Calculated properties

- single gas-phase pair of neutral Li and Hf atoms, pair energy minus the sum of the isolated-atom energies, lowest state found: scalar-relativistic CCSD(T) (remark: not checked against measurements) interaction energy at a separation of 0.4 Å 677.9 eV, interaction energy at a separation of 0.45 Å 486.2 eV, interaction energy at a separation of 0.5 Å 355.3 eV, interaction energy at a separation of 0.6 Å 200.7 eV
- isolated neutral Sr–Sr atom pair, pair energy minus the sum of the isolated-atom energies, lowest state found: scalar-relativistic CCSD(T) (remark: not checked against measurements) interaction energy at a separation of 0.3 Å 9135.3 eV, interaction energy at a separation of 0.5 Å 2271.9 eV, interaction energy at a separation of 0.6 Å 1226.0 eV, interaction energy at a separation of 0.7 Å 727.1 eV, interaction energy at a separation of 0.8 Å 464.6 eV, interaction energy at a separation of 0.9 Å 309.6 eV
- an isolated pair of neutral Cu and Cd atoms, lowest electronic state found, relative to the separate atoms: scalar-relativistic LDA (remark: not checked against measurements) interaction energy at a separation of 1.3 Å 38.62 eV, interaction energy at a separation of 1.4 Å 24.02 eV, interaction energy at a separation of 1.5 Å 14.74 eV, interaction energy at a separation of 1.6 Å 8.804 eV, interaction energy at a separation of 1.8 Å 2.559 eV, interaction energy at a separation of 2 Å 0.058 eV
- single gas-phase pair of neutral Li and Rh atoms, pair energy minus the sum of the isolated-atom energies, lowest state found: scalar-relativistic CCSD(T) (remark: not checked against measurements) interaction energy at a separation of 0.8 Å 59.10 eV, interaction energy at a separation of 0.9 Å 35.39 eV, interaction energy at a separation of 1 Å 20.98 eV, interaction energy at a separation of 1.1 Å 12.33 eV, interaction energy at a separation of 1.2 Å 7.202 eV, interaction energy at a separation of 1.3 Å 4.175 eV
- single gas-phase pair of neutral H and Y atoms, pair energy minus the sum of the isolated-atom energies, lowest state found: scalar-relativistic ωB97M-V (remark: not checked against measurements) interaction energy at a separation of 1.2 Å 2.364 eV, interaction energy at a separation of 1.3 Å 0.476 eV, interaction energy at a separation of 1.4 Å -0.840 eV, interaction energy at a separation of 1.5 Å -1.740 eV
- single gas-phase pair of neutral Mn and Ru atoms, pair energy minus the sum of the isolated-atom energies, lowest state found: scalar-relativistic Hartree-Fock (remark: not checked against measurements) interaction energy at a separation of 0.25 Å 11178.1 eV, interaction energy at a separation of 0.3 Å 7247.1 eV, interaction energy at a separation of 0.35 Å 4853.8 eV, interaction energy at a separation of 0.4 Å 3386.9 eV, interaction energy at a separation of 0.45 Å 2423.6 eV, interaction energy at a separation of 0.5 Å 1778.0 eV
- single gas-phase pair of neutral Na and Si atoms, pair energy minus the sum of the isolated-atom energies, lowest state found: scalar-relativistic Hartree-Fock (remark: not checked against measurements) interaction energy at a separation of 0.8 Å 95.96 eV, interaction energy at a separation of 0.9 Å 59.81 eV, interaction energy at a separation of 1 Å 39.13 eV, interaction energy at a separation of 1.1 Å 26.85 eV, interaction energy at a separation of 1.2 Å 19.21 eV, interaction energy at a separation of 1.3 Å 14.19 eV
- single gas-phase pair of neutral Ru and W atoms, pair energy minus the sum of the isolated-atom energies, lowest state found: scalar-relativistic MP2 (remark: not checked against measurements; lacks spin-orbit coupling, which matters here; far from CCSD(T), as second order isn't enough) interaction energy at a separation of 1.4 Å 19.78 eV, interaction energy at a separation of 1.5 Å 6.996 eV, interaction energy at a separation of 1.6 Å -0.894 eV, interaction energy at a separation of 1.8 Å -5.664 eV
- single gas-phase pair of neutral In and Hf atoms, pair energy minus the sum of the isolated-atom energies, lowest state found: scalar-relativistic LDA (remark: not checked against measurements; lacks spin-orbit coupling, which matters here) interaction energy at a separation of 1.8 Å 8.331 eV, interaction energy at a separation of 2 Å 2.419 eV, interaction energy at a separation of 2.2 Å -0.360 eV, interaction energy at a separation of 2.4 Å -1.591 eV, interaction energy at a separation of 2.6 Å -2.199 eV
- an isolated pair of neutral Ca and Ba atoms, lowest electronic state found, relative to the separate atoms: scalar-relativistic CCSD(T) (remark: not checked against measurements) interaction energy at a separation of 1 Å 194.8 eV, interaction energy at a separation of 1.1 Å 133.8 eV, interaction energy at a separation of 1.2 Å 93.24 eV, interaction energy at a separation of 1.3 Å 67.20 eV, interaction energy at a separation of 1.4 Å 48.72 eV, interaction energy at a separation of 1.5 Å 35.64 eV
- single gas-phase pair of neutral Mg and Re atoms, pair energy minus the sum of the isolated-atom energies, lowest state found: scalar-relativistic r2SCAN (remark: not checked against measurements) interaction energy at a separation of 0.6 Å 714.3 eV, interaction energy at a separation of 0.7 Å 417.8 eV, interaction energy at a separation of 0.8 Å 260.2 eV
- single gas-phase pair of neutral Mg and Rh atoms, pair energy minus the sum of the isolated-atom energies, lowest state found: scalar-relativistic Hartree-Fock (remark: not checked against measurements) interaction energy at a separation of 0.5 Å 1045.8 eV, interaction energy at a separation of 0.6 Å 590.2 eV, interaction energy at a separation of 0.7 Å 357.5 eV, interaction energy at a separation of 0.8 Å 225.8 eV, interaction energy at a separation of 0.9 Å 145.0 eV, interaction energy at a separation of 1 Å 93.15 eV